First-principles data

According to rSCAN, Al₄PAs₂Sb (Cm, No. 8) (remark: doubtful) has a CBM effective mass of 0.33 mₑ.
At the DFT (PBEsol) level, AgLiClBr (P3m1, No. 156) shows a CBM effective mass of 0.34 mₑ.
At the PW91 level, Hf₂Zr₂S₃Se₅ (P3m1, No. 156) (ε_biax = +3% in the (0001) plane, all other strains zero) shows a CBM effective mass of 0.55 mₑ.
According to DFT (PBEsol), zinc-blende ZnSe has a CBM effective mass of 0.09 mₑ. In the lab, it shows an electron mass of 0.16 m_e (cubic).
According to GLLB-SC, scandium niobate (P4̄m2, No. 115) (P = 8 GPa) (remark: doubtful) has a CBM effective mass of 0.93 mₑ.
At the DFT (PBEsol) level, sodium hexafluoroantimonate (Fm3̄m, No. 225) (+1.6% axial strain along [110] at fixed cross-section) shows a CBM effective mass of 0.92 mₑ.
According to rVV10, TaNb₃N₄ (C2, No. 5) (shear strain of +1.5% between the [100] and [001] directions) (remark: doubtful: the k-points may have missed a band edge, or a crossing of bands) has a CBM effective mass of 0.52 mₑ.
At the DFT (r2SCAN) level, stishovite (silica) (P4₂/mnm, No. 136) (P = 8 GPa) shows a CBM effective mass of 0.45 mₑ. As measured, SiO2 (amorphous) has an electron mass of 0.5 m_e (film, tunnelling effective mass, thermally grown thin oxide, Fowler-Nordheim tunnelling).
At the PBEsol+SOC level, cubic barium zirconate (uniaxially strained by +2.25% along [001]) shows a CBM effective mass of 0.50 mₑ.
At the DFT-LDA level, GaAlO₃ (Cm, No. 8) (shear strain of +3.6% between the [001] and [010] directions) shows a CBM effective mass of 0.30 mₑ.
According to DFT (PBEsol), In2GaYN4 (Pm) (-1% uniaxial strain along [001]) has a CBM effective mass of 0.12 mₑ.
At the GLLB-SC level, Sn₂HfS₆ (P3̄m1, No. 164) ((0001) biaxial strain, ε = -2%) shows a CBM effective mass of 0.52 mₑ.
At the GLLB-SC level, In₂GaAlN₄ (Pm, No. 6) (uniaxially strained by +2% along [010]) shows a CBM effective mass of 0.15 mₑ.
At the RPBE level, ZnPtO₃ (Cmcm, No. 63) shows a CBM effective mass of 1.02 mₑ.
At the r2SCAN+rVV10 level, MoSeTe (P-6m2) shows a CBM effective mass of 0.65 mₑ.
At the mBJ level, Pb₂SnTiO₆ (P4/mmm, No. 123) (remark: doubtful) shows a CBM effective mass of 0.95 mₑ.